Compound, Case, Theory, Remark, Average I-Rh ICOHP for added I at an fcc hollow site bonded to 3 Rh [eV], Average I-Rh bond order (ICOBI) for added I at an fcc hollow site bonded to 3 Rh
Rh(111) + 5.4 I/nm² (adsorbed on the bare surface), 0.75 nm² surface cell, r2SCAN+rVV10, from a provisional projection; r2SCAN+rVV10's magnetism here may be an artefact, -1.74, 0.30